First-principles data

## bare rutile TiO2(110), N atom (in C6H18HfN3; bonded to 2 C and Hf; N-C 1.45 to 1.47 Å, N-Hf 2.07 Å) of the adsorbed product of the step Hf(NMe2)4 → Hf(NMe2)3* + NMe2*, coverage 0.87 per nm²
PBEsol ΔSCF on r2SCAN+rVV10 geometries results
remark: its lab check passed, but had no case like this; the product may have lower forms
core-level N 1s binding energy (from the vacuum level of the adsorbate-free surface, calibrated to one measured line): 403.71 eV

## gas-phase reaction Cr(vtms)(CO)5 → Cr(vtms)(CO)4 + CO, vtms: vinyltrimethylsilane
a collision-limit estimate on PBE0-D3(BJ) results
remark: not checked against measurements
log10 of an upper bound on the high-pressure rate constant in s⁻¹ (200 °C): 3.8
log10 of an upper bound on the high-pressure rate constant in s⁻¹ (300 °C): 6.2
log10 of an upper bound on the high-pressure rate constant in s⁻¹ (400 °C): 7.9

## hexagonal lanthana (P3̄m1), Zr-on-La substitution (ZrLa), spin state with total moment 1 μB for defect charge 0 and 0 μB for defect charge -1
HSE06 results
transition level above valence band (0/-1): 4.76 eV
transition level below conduction band (0/-1): 0.48 eV

## the gas-phase ion-pair formation e⁻ + SiMe2(OH) → SiMe2⁺ + OH⁻ + e⁻
ωB97M-V//ωB97X-D3(BJ) results
remark: not checked against measurements
thermochemical threshold energy at 0 K: 10.22 eV

## reaction Ir(acac)* + H* → Ir* + Hacac* on Al/Ir-terminated IrAl(110), Hacac: acetylacetone (enol), acac: acetylacetonate
r2SCAN+rVV10//rev-vdW-DF2 results
remark: this method puts whole depositions too far uphill
reaction energy (each species adsorbed separately): 0.87 eV

## amorphous indium gallium zinc oxide with an atomic ratio of In:Ga:Zn = 2:2:1, H atom (of a hydroxyl; nearest O at 0.977 and 2.03 Å; its O has Zn at 2.09 Å (which has 4 O), In at 2.16 Å (6 O), Zn at 2.18 Å (6 O)) at interstitial H (charge +1; as a hydroxyl; nearest metals Zn at 2.4 Å, Zn at 2.6 Å, In at 2.7 Å, In at 2.7 Å and In at 2.8 Å)
HSE06 on r2SCAN geometries results
remark: such values missed their lab check, which had only other elements; a learned potential made the glass
quadrupole coupling C_Q of ²H: 0.263 MHz
field-gradient asymmetry η: 0.04

## amorphous indium gallium zinc oxide with an atomic ratio of In:Ga:Zn = 1:3:2, Ga atom (bonded to 5 O at 1.87 to 2.06 Å), defect-free, melt-quenched sample 3
LAK on r2SCAN geometries results
remark: such values missed their lab check; a learned potential made the glass
quadrupole coupling C_Q of ⁷¹Ga: -14.7 MHz

## amorphous HfSiO4, one He atom, at one cell's bottleneck, in a ring of 3 Hf, 2 Si and 5 O atoms, centred 2.01 Å from the nearest atom of the undisturbed glass, closest contact He to O 2.28 Å, at the transition state
r2SCAN+rVV10 results
remark: a learned potential made the glass
Bader charge of He: -0.03 e
largest displacement of an atom of the glass: 0.28 Å
strain energy of the glass: 0.13 eV

## gaseous AlCpCl2, name: dichloro(cyclopentadienyl)aluminium
binary-encounter-Bethe (BEB) theory on Hartree-Fock orbitals with an ωB97M-V threshold results
remark: not checked against measurements
total electron-impact ionization cross section at 10 eV: 0.0853 Å²
total electron-impact ionization cross section at 12 eV: 0.685 Å²
total electron-impact ionization cross section at 15 eV: 2.75 Å²
total electron-impact ionization cross section at 20 eV: 6.94 Å²
total electron-impact ionization cross section at 30 eV: 12.9 Å²
total electron-impact ionization cross section at 50 eV: 17.9 Å²

## coincidence interface of tetragonal MoSi2(110) with Ta-terminated WC-type TaN(0001), 4:9 lattice match, 0.1° rotation, strains of 2.8% and 2.5% in TaN
r2SCAN results
remark: this method missed its lab check; an idealized interface
work of adhesion: 4.58 J/m²

## gas-phase reaction ZnCl(OEt) → ZnCl(OH) + C2H4
transition-state theory on ωB97M(2)//PBE0-D3(BJ) results
remark: not checked against measurements
log10 of the high-pressure rate constant in s⁻¹ (200 °C): -14.8
log10 of the high-pressure rate constant in s⁻¹ (300 °C): -9.9
log10 of the high-pressure rate constant in s⁻¹ (400 °C): -6.4

## 2H-MoS2 (P63/mmc) with V on 4.17% of the Mo sites (7.7×10²⁰ cm⁻³), bulk layered crystal, periodic array of neutral dopants, at the undoped r2SCAN+rVV10 lattice, no spin-orbit coupling
LAK on r2SCAN+rVV10 geometries results
remark: not checked against measurements
Fermi level below the valence band edge (undoped host with as many holes in jellium): 0.385 eV

## HF + Si(OH)₃(CH₂OH) → CH₃OH + SiF(OH)₃ (in water), 1 mol dm⁻³ in pure water, undissociated forms, no explicit solvent
DLPNO-CCSD(T)/CBS//B3LYP-D4 plus ωB97M-V/SMD solvation results
remark: checked against only a few measurements; the continuum hydrates HF too weakly
Gibbs energy of reaction at 25 °C: -155.0 kJ/mol

## reaction MoH2Cp2* + H* → MoHCp2* + H2* on Si-terminated tetragonal MoSi2(112)
RPBE//rev-vdW-DF2 results
remark: this method puts whole depositions too far uphill
reaction energy (each species adsorbed separately): 0.51 eV

## InGaZnO₄ (amorphous, low density, 4.75 g/cm³), O atom (bonded to 2 In and 1 Zn; 3.55 Å from the defect) at an O vacancy holding two H (charge 0; as two H on metals; the missing O was bonded to 2 In and 1 Zn; nearest metals In at 2.1 Å, In at 2.5 Å, Zn at 2.5 Å, Zn at 2.6 Å and Zn at 3.7 Å)
r2SCAN results
remark: such values missed their lab check; a learned potential made the glass
quadrupole coupling C_Q of ¹⁷O: 5.49 MHz
field-gradient asymmetry η: 0.64

## cubic yttria (Ia3̄), Mg-on-Y substitution (MgY), at the 24d position, 6 × O at ⟨d⟩ = 2.28 Å
HSE06 results
remark: the host's gap may be too narrow; not checked against measurements
transition level above valence band (+2/+1): 0.68 eV
transition level below conduction band (+2/+1): 4.97 eV
transition level above valence band (+1/-1): 1.19 eV
transition level below conduction band (+1/-1): 4.46 eV